DFT results

Within transition-state theory on r2SCAN+rVV10, the reaction Si-CH3 + H2 → Si-H + CH4 of one molecule with one Si-CH3 bond in organosilicate glass (SiCOH) with CH3/Si = 1/3 (Si30C10O55H30 model) (at one 1.84 Å bond picked for a low transition state, with the attacked Si bonded to 3 O and 1 C, and the leaving C to 3 H and 1 Si at angles of 109°, 110° and 115° to the bond) (remark: not checked against measurements; the glass is a bond-switching model; other bonds change too; no tunnelling or back reaction) is found to have a lg A at 25 °C (prefactor A in s⁻¹, incl. ZPVE contribution) of 9.2, a base-10 logarithm of the unimolecular rate constant in s⁻¹ for reaction of the pre-reactive complex at 400 °C of -12.6, a decadic logarithm of the rate in s⁻¹, normalised per bond, with the dissolved molecules in equilibrium with 1 bar of gas at 400 °C of -15.5, a lg A at 400 °C (prefactor A in s⁻¹, incl. ZPVE contribution) of 9.3, a base-10 logarithm of the unimolecular rate constant in s⁻¹ for reaction of the pre-reactive complex at 900 °C of -3.4 and a decadic logarithm of the rate in s⁻¹, normalised per bond, with the dissolved molecules in equilibrium with 1 bar of gas at 900 °C of -6.2. The reaction Si-O + HF → Si-F + H-O of one molecule with one Si-O bond in amorphous Si-O-C network in which 9% of the atoms are C and none are H (model stoichiometry Si42C10O64) (at one 1.63 Å bond picked as typical, with the attacked Si bonded to 4 O, and the leaving O to 2 Si at an angle of 134° to the bond) was studied in transition-state theory on r2SCAN+rVV10 (remark: not checked against measurements; the glass is a bond-switching model; the attacked bond doesn't fully break; no tunnelling or back reaction), where its lg A at 25 °C (prefactor A in s⁻¹, incl. ZPVE contribution) equals 13.5, its base-10 logarithm of the unimolecular rate constant in s⁻¹ for reaction of the pre-reactive complex at 400 °C equals 4.4, its decadic logarithm of the rate in s⁻¹, normalised per bond, with the dissolved molecules in equilibrium with 1 bar of gas at 400 °C equals 0.1, its lg A at 400 °C (prefactor A in s⁻¹, incl. ZPVE contribution) equals 13.0, its base-10 logarithm of the unimolecular rate constant in s⁻¹ for reaction of the pre-reactive complex at 900 °C equals 7.9 and its decadic logarithm of the rate in s⁻¹, normalised per bond, with the dissolved molecules in equilibrium with 1 bar of gas at 900 °C equals 2.4.